When SnCdSe2 (space group Pmmn) (fixed SnZnSe2 cell) is calculated with r2SCAN+rVV10, the mean nearest-neighbour distance is 2.693 Å and the Cd-site bond length averaged over the 4 nearest neighbours is 2.693 Å.
We ran DFT (PBEsol) on MnP-type platinum silicide (under biaxial strain of +3% in the (100) plane, other dimensions fixed) and found that its mean nearest-neighbour distance is 2.429 Å, its minimum distance from Pt to its nearest neighbors is 2.429 Å and its longest center-to-vertex distance in the Pt coordination polyhedron is 3.009 Å.
We ran HSE06 hybrid DFT on Bi2O2Se (space group I4/mmm) (+3% shear strain between [001] and [110]) and found that its mean nearest-neighbour distance is 2.467 Å, its minimum distance from Se to its nearest neighbors is 3.186 Å and its longest center-to-vertex distance in the Se coordination polyhedron is 3.876 Å.
We ran r2SCAN meta-GGA on cinnabar-type cadmium telluride (space group P3121) (+1% strain along the [1-100] axis, no transverse cell relaxation) and found that its mean nearest-neighbour distance is 2.878 Å, its minimum distance from Cd to its nearest neighbors is 2.876 Å and its longest center-to-vertex distance in the Cd coordination polyhedron is 2.884 Å.
We ran r2SCAN meta-GGA on MgAuCuSn (space group F-43m) (fixed MgNiCuSn cell) and found that its mean nearest-neighbour distance is 2.688 Å and its Au-site bond length averaged over the 8 nearest neighbours is 2.688 Å.
We ran r2SCAN meta-GGA on SrCu5 (space group F-43m) (fixed SrAu5 cell) and found that its mean nearest-neighbour distance is 2.845 Å and its avg. 1NN shell distance (Cu site) is 2.994 Å.
When Cs2LiInF6 (space group P-3m1) ([11-20], [0001] shear strain component = +0.75%) is calculated with HSE06 hybrid DFT, the mean nearest-neighbour distance is 2.293 Å, the minimum distance from Cs to its nearest neighbors is 3.172 Å and the longest center-to-vertex distance in the Cs coordination polyhedron is 3.232 Å.
We ran r2SCAN meta-GGA on HfNb2Al (space group P4/mmm) (fixed TaNb2Al cell) and found that its mean nearest-neighbour distance is 2.754 Å and its Hf-site bond length averaged over the 14 nearest neighbours is 3.079 Å.
When Na2HgO2 (space group I4/mmm) (-1.5% strain along the [100] axis, no transverse cell relaxation) is calculated with DFT (PBEsol), the mean nearest-neighbour distance is 2.127 Å, the minimum distance from Na to its nearest neighbors is 2.334 Å and the longest center-to-vertex distance in the Na coordination polyhedron is 2.413 Å.
When RuPt5 (space group Cmmm) (fixed RuIr5 cell) is calculated with r2SCAN meta-GGA, the mean nearest-neighbour distance is 2.688 Å and the Pt-site bond length averaged over the 12 nearest neighbours is 2.714 Å.
We ran r2SCAN meta-GGA on AgBiS (space group Pnma) (fixed AgSbS cell) and found that its mean nearest-neighbour distance is 2.510 Å and its Bi-site bond length averaged over the 4 nearest neighbours is 2.913 Å.
We ran r2SCAN meta-GGA on PbHgSeTe (space group P3m1) (on the lattice of CdHgSeTe) and found that its mean nearest-neighbour distance is 2.760 Å and its Pb-site bond length averaged over the 4 nearest neighbours is 2.943 Å.
We ran r2SCAN meta-GGA on GaAl2BP4 (space group R3m) (on the lattice of GaAl2BAs4) and found that its mean nearest-neighbour distance is 2.293 Å and its avg. 1NN shell distance (P site) is 2.371 Å.
When Mo2Ru3Ni (space group P-6m2) ([11-20], [1-100] shear strain component = +2.25%) is calculated with DFT (PBEsol), the mean nearest-neighbour distance is 2.609 Å, the minimum distance from Ru to its nearest neighbors is 2.560 Å and the longest center-to-vertex distance in the Ru coordination polyhedron is 2.747 Å.
When half-Heusler titanium cobalt antimonide (under biaxial strain of +2.4% in the (001) plane, other dimensions fixed) is calculated with DFT (PBEsol), the mean nearest-neighbour distance is 2.559 Å, the minimum distance from Ti to its nearest neighbors is 2.559 Å and the longest center-to-vertex distance in the Ti coordination polyhedron is 2.559 Å.
When Ba2SrMn2O8 (space group R-3m) (under biaxial strain of +1.5% in the (0001) plane, other dimensions fixed) is calculated with HSE06 hybrid DFT, the mean nearest-neighbour distance is 1.881 Å, the minimum distance from Ba to its nearest neighbors is 2.521 Å and the longest center-to-vertex distance in the Ba coordination polyhedron is 2.956 Å.
When CaLaCoCu (space group Amm2) (fixed CaLaIrCu cell) is calculated with r2SCAN meta-GGA, the mean nearest-neighbour distance is 2.741 Å and the Co-site bond length averaged over the 2 nearest neighbours is 2.466 Å.
We ran r2SCAN meta-GGA on BaHfAs2O8 (space group C2/m) (on the lattice of BaTiAs2O8) and found that its mean nearest-neighbour distance is 1.790 Å and its Hf-site bond length averaged over the 6 nearest neighbours is 2.053 Å.
We ran r2SCAN meta-GGA on HgS (space group Fm-3m) (on the lattice of PbS) and found that its mean nearest-neighbour distance is 2.987 Å and its Hg-site bond length averaged over the 6 nearest neighbours is 2.987 Å.
We ran HSE06 hybrid DFT on Pb6S3SeTe2 (space group C2/m) ([010], [100] shear strain component = +5.4%) and found that its mean nearest-neighbour distance is 2.970 Å, its minimum distance from Te to its nearest neighbors is 3.139 Å and its longest center-to-vertex distance in the Te coordination polyhedron is 3.312 Å.
We ran r2SCAN meta-GGA on ZnHfO3 (space group R3c) (fixed ZnTiO3 cell) and found that its mean nearest-neighbour distance is 1.939 Å and its Hf-site bond length averaged over the 3 nearest neighbours is 1.978 Å.
When scandium monotelluride (space group P63/mmc) (under biaxial strain of +1.6% in the (0001) plane, other dimensions fixed) is calculated with r2SCAN meta-GGA, the mean nearest-neighbour distance is 2.950 Å, the minimum distance from Te to its nearest neighbors is 2.928 Å and the longest center-to-vertex distance in the Te coordination polyhedron is 3.015 Å.
When Hf4RhCd (space group P4/mmm) (on the lattice of Hf4RhIn) is calculated with r2SCAN meta-GGA, the mean nearest-neighbour distance is 2.957 Å and the Cd-site bond length averaged over the 12 nearest neighbours is 3.154 Å.
When HfWSe2Te2 (space group P-6m2) (fixed VWSe2Te2 cell) is calculated with rVV10, the mean nearest-neighbour distance is 2.742 Å and the Hf-site bond length averaged over the 6 nearest neighbours is 2.888 Å.
We ran DFT (PBEsol) on Mn2Ni3Cu (space group P4/mmm) (on the lattice of Mn2Pd3Cu) and found that its mean nearest-neighbour distance is 2.627 Å and its Ni-site bond length averaged over the 12 nearest neighbours is 2.687 Å.
We ran r2SCAN+rVV10 on tungsten difluoride dioxide (space group Cmcm) (remark: doubtful) and found that its mean nearest-neighbour distance is 1.794 Å.
We ran r2SCAN meta-GGA on Ru2Ga3 (space group I4/mmm) (+1.5% strain along the [100] axis, no transverse cell relaxation) and found that its mean nearest-neighbour distance is 2.589 Å, its minimum distance from Ru to its nearest neighbors is 2.567 Å and its longest center-to-vertex distance in the Ru coordination polyhedron is 3.157 Å.
When VMo2W3 (space group P4/mmm) (fixed VNb2W3 cell) is calculated with r2SCAN meta-GGA, the mean nearest-neighbour distance is 2.746 Å and the Mo-site bond length averaged over the 14 nearest neighbours is 2.941 Å.
When AlBP2 (space group P3m1) (+2% strain along the [11-20] axis, no transverse cell relaxation) is calculated with r2SCAN meta-GGA, the mean nearest-neighbour distance is 2.092 Å, the minimum distance from Al to its nearest neighbors is 2.269 Å and the longest center-to-vertex distance in the Al coordination polyhedron is 2.381 Å.
When Zr2RhP (space group Amm2) (on the lattice of Zr2NiP) is calculated with r2SCAN meta-GGA, the mean nearest-neighbour distance is 2.537 Å and the Rh-site bond length averaged over the 2 nearest neighbours is 2.426 Å.
We ran r2SCAN meta-GGA on CuSiAsSe (space group R3m) (fixed CuSiAsS cell) and found that its mean nearest-neighbour distance is 2.248 Å and its Se-site bond length averaged over the 4 nearest neighbours is 2.273 Å.
When PbHgSTe (space group Pmm2) (fixed CdHgSTe cell) is calculated with r2SCAN meta-GGA, the mean nearest-neighbour distance is 2.639 Å and the Pb-site bond length averaged over the 4 nearest neighbours is 2.761 Å.